{"formula": "α-cristobalite SiO2(101) surface with 4.9 single silanol groups per nm²", "case": "Si atom (in C6H18Cl2GeSbSi2; bonded to 3 C and Sb; one of 2 alike) of the adsorbed product of the step O-GeCl3* + Sb(SiMe3)3 → O-GeCl2(Sb(SiMe3)2)* + SiMe3Cl (earlier: GeCl4 binds at O-H and loses Cl as HCl), coverage 0.61 × 10¹⁴ cm⁻²", "xc": "PBEsol ΔSCF on r2SCAN+rVV10 geometries", "remark": "not checked against measurements; the product may have lower forms; less sure, as electrons probably drifted into a level that the hole pulls down", "core-level Si 2p3/2 binding-energy shift (relative to Si bonded to 3 C and Sb in gaseous Sb(SiMe3)3) [eV]": 0.32}
{"formula": "CH3O adsorbed on the Ir(100) surface", "xc": "optB88-vdW//rev-vdW-DF2", "remark": "the same calculation in rev-vdW-DF2 missed its lab check", "E_form (ref. CH4(g), H2O(g), H2(g)) [eV]": 0.51}
{"formula": "Si on Hf's site near the interface of monoclinic HfO2(001) on amorphous SiO2", "case": "5.8 Å into the monoclinic HfO2 from interface 1, at a site bonded to 7 O", "xc": "HISS", "remark": "one site in one model; includes a wider rearrangement of the stack; involves a charge at which the stack's own anions bond to each other; the same calculation in HSE06 missed its lab check", "CTL (+2/0) relative to the m-HfO2 VBM [eV]": 1.60}
{"formula": "AlN(0001), with OH on three in four of the top Al atoms and H2O on the rest", "case": "surface O atom (bonded to 2 H and Al; donating an H bond to Br, donating an H bond to O; level with the adsorbate-free surface's top heavy atom) beside reacted HBr (split into Br (with no bond to the surface) and H (on O)), coverage 1.00 per nm²", "xc": "r2SCAN ΔSCF on r2SCAN+rVV10 geometries", "remark": "its lab check passed, but had no case like this; the slab has an unscreened polarization field; the surface is metastable, as it has a lower form; the slab's own field lowers the top's lines by roughly 0.55 eV against the substrate's; other products may be lower", "O 1s binding energy (referenced to the vacuum level of the adsorbate-free surface, calibrated to one measured line) [eV]": 537.60}
{"formula": "monoclinic ZrO2", "case": "substitutional Ca on the Zr site paired with substitutional F on the O site, charge 0, spin 1/2, on the O site with 3 Zr at a mean 2.09 Å, about C1 symmetry, nucleus: Zr with 7 O at 2.05 to 2.27 Å, 3.24 Å from the atom with the most spin", "xc": "PBEsol on HSE06 geometries", "remark": "this charge is never the stable one", "CQ(⁹¹Zr) [MHz]": -23.3, "net unpaired spin inside the atomic Voronoi polyhedron [electrons]": -0.003}
{"formula": "a-In-Zn-O (cation ratio In:Zn = 1:5)", "case": "Zn atom (bonded to 4 O; 3.94 Å from the defect) at an O vacancy holding two H (charge 0; as two H on metals; the missing O was bonded to 4 Zn; nearest metals Zn at 1.7 Å, Zn at 2.0 Å, Zn at 2.1 Å, Zn at 2.6 Å and In at 3.1 Å)", "xc": "r²SCAN", "remark": "such values missed their lab check; a learned potential made the glass", "⁶⁷Zn NQCC (C_Q) [MHz]": -16.3, "EFG tensor asymmetry": 0.15}
{"formula": "In(C2H5)Cl2 + Zn(C2H5)2 → In(C2H5)2Cl + Zn(C2H5)Cl (gas-phase ligand exchange)", "xc": "PW6B95-D3(BJ)//ωB97X-D3(BJ)", "remark": "not checked against measurements", "enthalpy change of the reaction at 298 K [kJ mol⁻¹]": -35.5}
{"formula": "acetylacetone (enol) adsorbed on bare Ag(111)", "case": "molecular adsorption, coverage 0.87 nm⁻²", "xc": "r2SCAN+rVV10", "net charge of the adsorbed species by Bader partitioning [e]": -0.05, "Δφ upon adsorption [eV]": -0.76}
{"formula": "bixbyite-phase Y2O3(111) after hydroxylation, with 3.1 OH/nm² in bridging positions", "case": "C atom (in C2H5O; bonded to 3 H and C) of reacted EtOH (split into C2H5O (on Y) and H (on O)), coverage 0.52 × 10¹⁴ cm⁻²", "xc": "HSE06 ΔSCF on r2SCAN+rVV10 geometries", "remark": "not checked against measurements; other products may be lower", "core-level C 1s binding-energy shift relative to C bonded to 3 H and C in gaseous EtOH [eV]": -1.68}
{"formula": "pristine (100) face of MgO", "case": "ordered monolayer of the sulfonic acid C10H5F17O3S (R-SO3H → RSO3* + H*, R = 1H,1H,2H,2H-perfluorodecyl, H* on a surface anion)", "xc": "BEEF-vdW on rev-vdW-DF2 geometries", "remark": "this kind of calculation missed its lab check", "packing density with the lowest energy per molecule among 2.84, 3.25 and 3.79 [molecules/nm²]": 3.79}
{"formula": "the reaction SiBr3N(CH3)2* → SiBr2N(CH3)2* + Br* on Si-terminated ZrSi2(021) (axes c < a < b)", "xc": "optB88-vdW//rev-vdW-DF2", "remark": "not checked against measurements", "ΔE_rxn (species adsorbed separately) [eV]": -1.51}
{"formula": "(110)-oriented CuCl surface", "case": "reaction Cu* + Cl* + PEt3(g) → Cu vacancy + CuCl(PEt3)(g) at a top Cu atom (originally bonded to 3 Cl), 1.60 nm² surface cell", "xc": "HSE06-D3(BJ)//r2SCAN+rVV10", "remark": "not checked against measurements; the whole slab distorted, so it may not be the real surface", "overall reaction energy per atom removed [eV]": 0.49}